Ag3BS4 (space group No. 31) by r²SCAN -> volume per atom 19.2 Å3/atom
Ba3RhAg (space group No. 11) by r²SCAN -> DOS at the Fermi level 0.61 per eV per atom
MnFe3Si4 (space group R3) by r²SCAN -> volume per atom 11.1 Å3/atom
EuLuPd2 (space group No. 123) by r²SCAN -> Fermi-level DOS projected onto Eu 5d orbitals (per eV per Eu atom) 0.51, Fermi-level DOS projected onto Eu 4f orbitals (per eV per Eu atom) 0.55, Fermi-level DOS projected onto Lu 5d orbitals (per eV per Lu atom) 0.53, Fermi-level DOS projected onto Lu 4f orbitals (per eV per Lu atom) 0.001, Fermi-level DOS projected onto Pd 4d orbitals (per eV per Pd atom) 0.11
Sb2O(SO4)2 (space group No. 92) by r²SCAN -> average net Bader charge per Sb atom 2.15 e, average net Bader charge per S atom 4.08 e, average net Bader charge per O atom -1.39 e
Hf2PdPt9 (space group P4/mmm) by r²SCAN -> optical dielectric constant (real part, 633 nm) 0.77, optical dielectric constant (imaginary part, 633 nm) 38
C12H24B2F8Na5NdO21 (space group No. 155) by r2SCAN+rVV10 -> electron effective mass m* 16.00 m₀
Ba3Fe2WO9 (space group No. 164) by r2SCAN+U -> formation energy -2.60 eV per atom
LaCu2Zn (space group No. 166) by r²SCAN -> hyperbolic bandwidth 0.00 eV, average imaginary part of the interband relative permittivity (800–2500 nm) 34
YSc12Al3 (space group P4/mmm) by r²SCAN -> elastic modulus c11 90.0 GPa, elastic modulus c12 43.3 GPa, elastic modulus c13 43.0 GPa, elastic modulus c33 105 GPa, elastic modulus c44 49.1 GPa, elastic modulus c66 50.0 GPa
La6Mg23 (space group No. 225) by r²SCAN -> DOS at the Fermi level 0.74 per eV per atom
K2TmSbTe4 (space group No. 10) by HSE (remark: 4f levels left out) -> computed direct gap E_g^dir 1.79 eV, computed band-gap energy (incl. SOC) 1.60 eV, computed smallest direct gap including spin–orbit coupling (SOC) 1.61 eV
C22H28N2NiO10 (space group No. 2) by r2SCAN+rVV10 -> fully spin-polarised energy range at the top of the valence band 0.21 eV, fully spin-polarised energy range at the bottom of the conduction band 0.01 eV
TiTcCoSn (space group F-43m) by r²SCAN -> number of 5s electrons per tin atom in filled states 1.3, mean energy of the filled tin 5s states measured from the valence band edge -9.09 eV, number of 5p electrons per tin atom in filled states 2.9, mean energy of the filled tin 5p states measured from the valence band edge -4.37 eV
Ni2CoMn3(PO4)6 (space group No. 1) by r2SCAN+U -> magnetic moment at the Co site -3.04 μ_B
ordered SrZn2Ga0.5Al1.5 (space group No. 115) by r²SCAN -> bulk modulus B_0 58 GPa
Zr4ZnSnC2 (space group No. 187) by r²SCAN -> average net Bader charge per Zr atom 1.62 e, average net Bader charge per Zn atom -1.07 e, average net Bader charge per Sn atom -0.98 e, average net Bader charge per C atom -2.21 e
C24H36CoN2O8 (space group No. 1) by HSE -> computed band gap 4.53 eV
Mn3V3Se8 (space group No. 166) by r²SCAN -> net magnetic moment μ 1.43 Bohr magnetons per atom
CdIn2UCl8 (space group P2/m) by r2SCAN+U -> absolute value of the spin moment μ_S at the U site (SOC included) 1.75 μ_B, net spin moment μ_S from a spin-orbit calculation 1.89 μB per formula unit
PdRh5Te8 (space group No. 216) by r²SCAN -> formation energy -0.44 eV per atom
Eu2NH (space group R-3m) by r²SCAN -> Fermi-level DOS projected onto Eu 5d orbitals (per eV per Eu atom) 0.17, Fermi-level DOS projected onto Eu 4f orbitals (per eV per Eu atom) 1.35, Fermi-level DOS projected onto N 2p orbitals (per eV per N atom) 0.16, Fermi-level DOS projected onto H 1s orbitals (per eV per H atom) 0.012
C5H11O6P (space group No. 2) by r2SCAN+rVV10 -> m_e* (13° from [01−1]) 0.90 m₀, m_e* (24° from [1−1−1]) 1.2 m₀, effective mass m_n* for electrons 20° away from the a axis 3.3 m₀
MnPtCr2O8 (space group No. 65) by r²SCAN -> Curie temperature 244 K, mean-field critical temperature 432 K, paramagnetic Curie–Weiss temperature 37 K, total magnon bandwidth W_mag 240 meV